First-principles data

Formula & Case & Theory & Remark & Result \\
\hline
Cu substituting for one Ru atom in the first layer of the Ru(10$\bar{1}$0) surface & - & RPBE on rescaled rev-vdW-DF2 geometries & the same calculation in rev-vdW-DF2 missed its lab check on pure metals & reaction energy ΔE for host + Cu(s) → Cu-substituted host + Ru(s) -0.21 eV; seg. energy (ref. like site at depth 4.6 Å, negative favors this site) -1.00 eV \\
atomic I adsorbed on Al/Sc-terminated Al3Sc(111) precovered with 12.1 N per nm² & 1.16 nm² cell & r2SCAN+rVV10//rev-vdW-DF2 & the same calculation in rev-vdW-DF2 missed its lab check on clean surfaces; the surface itself rearranges; the layer has a lower arrangement that the search missed; may include a further rebuilding of the surface & adsorption energy, with more negative values meaning stronger binding -3.77 eV; ΔΔE_ads vs. clean surface (positive = weaker binding) -0.67 eV \\